Formula; Space group; System; Functional; Remark; Substitution energy [eV]
Sc3ZrGe2C2; P3m1; Hf substituting for Sc (site 1 of 3), 1 in 12; r²SCAN; -; -0.41
trigonal SnBiSe; #156; substitutional Pb impurity at the Bi site (next to 3 Bi and 3 Se), 1 out of 8; optPBE-vdW; doubtful: it includes the strain energy of another functional's geometry; 0.24
GeTiTe3; -; P substituting for Te in a sheet, 1 in 24; LDA; doubtful: it includes the strain energy of another functional's geometry; -0.39
YRhAuAg; Pmmm; Cd substituting for Ag, 1 in 8; PET-OMat-S (machine-learned potential); -; 0.17
B2 TiRu; -; substitutional Nb impurity at the Ru site, 1 out of 16; r2SCAN+D3(BJ)-ATM+SOC; doubtful: it includes the strain energy of another functional's geometry; 2.15
monoclinic ordered TaWSe3.5Te0.5; #6; substitutional Sc impurity at the Ta site (next to 5 Se and 1 Te), 1 out of 4; PET-OMat-S (machine-learned potential); doubtful: it includes the strain energy of another functional's geometry; -0.26
tetragonal ordered LaIn0.2Al0.8; #123; substitutional Tl impurity at the Al site (site 2 of 2), 1 out of 16; GGA-PBEsol; -; -0.14
delafossite PtCoO2; -; substitutional Mn impurity at the Co site, 1 out of 7; r2SCAN+rVV10; doubtful: it includes the strain energy of another functional's geometry; -0.93
Ir; I4/mmm; Sc substituting for Ir, 1 in 36; HSE; -; -2.59
rhombohedral PbCd5Se6; #146; substitutional Sb impurity at the Se site (site 2 of 4), 1 out of 24; GGA-PBEsol; -; 1.78
rhombohedral Ti2Nb4Co7; #160; substitutional Al impurity at the Ti site (15-fold site), 1 out of 8; r²SCAN; doubtful; 0.03
orthorhombic BiGaO3; #54; substitutional Cd impurity at the Bi site, 1 out of 8; LDA; doubtful: it includes the strain energy of another functional's geometry; 1.68
monoclinic HfZrTiPd4As4; #6; substitutional Sc impurity at the Zr site, 1 out of 4; r2SCAN+D3(BJ); doubtful: it includes the strain energy of another functional's geometry; -0.32
wurtzite-stannite copper zinc germanium sulfide; -; substitutional Fe impurity at the Cu site, 1 out of 8; SevenNet-l3i5 (machine-learned potential); -; 0.30
trigonal Mg2B; #164; substitutional Ga impurity at the B site, 1 out of 18; r²SCAN; -; 1.93
monoclinic HfSnSSe3; #10; substitutional Sb impurity at the Sn site (next to 2 S and 4 Se), 1 out of 4; LDA; doubtful: it includes the strain energy of another functional's geometry; 0.39